* ligand-dissociation step Mo(cyclo[C(CHCH3)CHCHCHCHCH])* ⟶ Mo* + cyclo[C(CHCH3)CHCHCHCHCH]* at the Mo(321) surface: optB88-vdW//rev-vdW-DF2 (remark: this method puts whole depositions too far uphill) surface reaction energy ΔE, each adsorbate in its own cell -0.11 eV
* bare Ru(0001) slab, reaction Ta(NMe2)5 → C10H29N5Ta* + H* (by C-H scission; Ta(NMe2)5 = pentakis(dimethylamido)tantalum) at a full inhibitor layer of acetylacetone (enol) (bound by Hacac → C5H7O2* + ½ H2; 2.5 per nm²), 1.57 nm² supercell: rev-vdW-DF2//r2SCAN+rVV10 (remark: not checked against measurements; a product has no bond to the surface, and might desorb) reaction energy with the products still adsorbed, referenced to the separated reactants 0.07 eV
* amorphous SiO2 with 4.1 OH per nm², reaction O-H* + RuO4 → O-RuO3(OH)* at a full inhibitor layer of HCOOH (bound by HCOOH + OH* → CHO2* + H2O; 4.1 per nm²), less one molecule per cell,, 1.45 nm² cell: HSE06-D3(BJ)//r2SCAN+rVV10 (remark: not checked against measurements; its electronic state is in doubt; one patch of a glass that a learned potential made; the slab has a lower form) reaction energy with the products still adsorbed, referenced to the separated reactants 1.04 eV
* monoclinic ZrO2(-111), hydroxylated (4.5 bridging OH per nm²), reaction [C2H3O2]* + MoO2Cl2 → Cl* + [C2H3O2]MoO2Cl* at a full inhibitor layer of acetic acid (bound by AcOH + OH* → C2H3O2* + H2O; 4.5 per nm²), less one molecule per cell,, 1.33 nm² supercell: optB88-vdW//r2SCAN+rVV10 (remark: not checked against measurements; in the adsorbed product the ligand only bridges to the surface) reaction energy with the products still adsorbed, referenced to the separated reactants -0.57 eV
* TiF3_ads → TiF2_ads + F_ads on aluminum-terminated Al3Ti(110): r2SCAN+rVV10//rev-vdW-DF2 (remark: this method puts whole depositions too far uphill; may include the slab's own magnetism) surface reaction energy ΔE, each adsorbate in its own cell 0.63 eV
* reaction HI* + O* → OH* + I* on Cu(111): r2SCAN+rVV10//rev-vdW-DF2 (remark: not checked against measurements) surface reaction energy ΔE, each adsorbate in its own cell -2.44 eV
* clean TiO2(110) (rutile), etch step *Ti + *OH + HBr(g) → *Ti-Br + H2O(g) (HBr turning OH into H2O; once the site has reacted with 1 HBr), 1.15 nm² surface cell: r2SCAN+rVV10 (remark: not checked against measurements; sensitive to the slab's thickness) overall reaction energy, separated reactants to separated products 0.76 eV, overall reaction energy at the most favorable site found, separated reactants to separated products 0.34 eV, ΔE_rxn (separated reactants → adsorbed products, before desorption) -1.21 eV
* non-crystalline Al2SiO5, reaction Si-O + NH3 → Si-NH2 + H-O of one molecule with one Si-O bond, for cleavage of one typical Si–O bond of length 1.66 Å, Si center bound to 4 O, departing O bound to 1 Si and 2 Al, angles at O of 106° and 116° to the bond: rev-vdW-DF2 on r2SCAN+rVV10 geometries (remark: the same calculation in r2SCAN+rVV10 missed its lab check on reaction energies; a learned potential made the glass; other bonds change too; the search is unsure in glasses with a metal; the attacked bond doesn't fully break) overall reaction energy from the free gas molecule and guest-free glass to the product (negative if downhill) 1.39 eV